Task: estimate the ωB97M-V/SMD//B3LYP-D4 result for the second TS for breaking the Al-O bond of AlF2(H2O)-OAl(OH)2(H2O) (model cluster for Al2O3) by H2O2 in water without O-O scission (3 further explicit waters, etchant at 1 mol/L, a path on which the metal first binds the new group; at this point: 2 H transfers).
Answer: Al-O Wiberg bond order (bond to the leaving group) 0.38